Computed values

[r2SCAN meta-GGA] gallium antimonide GaSb [#216], under uniaxial tension along [111], all other stress components relaxed: distance between the Ga-Sb neighbours that the load stretches most (at 0% tensile strain) = 2.657 Å, distance between the Ga-Sb neighbours that the load stretches most (at 1% tensile strain) = 2.672 Å, distance between the Ga-Sb neighbours that the load stretches most (at 2.5% tensile strain) = 2.697 Å, distance between the Ga-Sb neighbours that the load stretches most (at 5% tensile strain) = 2.745 Å, distance between the Ga-Sb neighbours that the load stretches most (at 7.5% tensile strain) = 2.798 Å, distance between the Ga-Sb neighbours that the load stretches most (at 10% tensile strain) = 2.858 Å